Simulation summary

HF in the presence of trifluoroacetic acid (TFA) at 120 °C and 10000 Pa was studied in PySCF (B3LYP, small basis) (remark: the pressure is the additive's, beside 1,000 Pa of HF), where its helper-assisted transition-state energy on nitride equals -0.44 eV, its branching fraction of the additive-assisted channel in nitride etching equals 1, its log10 of the nitride etch rate in nm/min equals 0.06 and its decimal logarithm of the selectivity in favour of nitride equals 6.53.